Simulation summary

DFT (PBEsol) run on KB2BiO6 (R-3) finished: lowest optical phonon at the zone centre (negative if imaginary) = 106.5 cm⁻¹, mean electronic relative permittivity = 3.910, long-wavelength refractive index (mean over directions) = 1.978, birefringence (extraordinary less ordinary index) = -0.508
DFT (PBEsol) run on ScAl3N4 (R3m), (0001)-plane biaxial strain: +1.5%, cell clamped out of plane finished: energy relative to the unstrained cell = 6.853 meV/atom, mean in-plane stress, positive in tension = 6.235 GPa
DFT (r2SCAN) run on Gd3RbK2S6 (C2/m) finished: theoretical band gap = 2.39 eV
PET-OMat-S (machine-learned potential) run on MnReAl10 (Imm2) finished: volume = 14.9 Å³ per atom
PET-OMAD-S (machine-learned potential) run on Sr3CaAu4Sb4 (Fmm2) finished: shear modulus (Hill average) = 27.02 GPa, Young's modulus (Hill average) = 69.27 GPa, highest zone-centre vibration of the computed cell = 178.6 cm⁻¹, Poisson's ratio (Hill average) = 0.282, longitudinal speed of sound in a polycrystal = 3.320 km/s, transverse speed of sound in a polycrystal = 1.829 km/s
HSE06+BSE run on MgCN2 (P63/mmc), at a pressure of 3 GPa finished: binding energy of the lowest direct exciton = 1.187 eV, refractive index at 589 nm with excitons = 1.897
r2SCAN+SOC run on NiB (I41/amd) finished: density of states within about 0.2 eV of the Fermi level = 0.550 states/eV per atom
DFT (PBEsol) run on ScTaN2O (Pmc21), keeping the YTaN2O lattice finished: lowest optical phonon at the zone centre (negative if imaginary) = 15.35 cm⁻¹, mean electronic relative permittivity = 8.971, long-wavelength refractive index (mean over directions) = 2.995
DFT (PBEsol) run on In5As3SO2 (Pmm2) finished: lowest optical phonon at the zone centre (negative if imaginary) = -28.43 cm⁻¹
PET-MAD-S 1.6+D3(BJ) (machine-learned potential) run on NaSnAs (P63mc) finished: bulk modulus = 33 GPa
PBEsol+D3(BJ) run on AuAlS2 (P42/m) finished: hole mass (harmonic mean over directions) = 0.597 m_e
hybrid DFT (HSE06) run on K2TiRuO6 (Fm-3m) finished: formation energy = -1.68 eV per atom
GLLB-SC run on HfTi3Si2C6 (P3m1), +0.75% biaxial strain in the (0001) plane finished: theoretical band gap = 1.78 eV
PBEsol+SOC run on Ba2MgSeO6 (Fm-3m) finished: mean electron effective mass = 0.29 electron masses
SG4 run on Y4HfZrZn6 (C2/m) finished: volume = 20.3 Å³ per atom
WC run on ZrWO4 (Cmmm) (remark: doubtful: it includes the strain energy of another functional's geometry) finished: formation energy = -2.53 eV per atom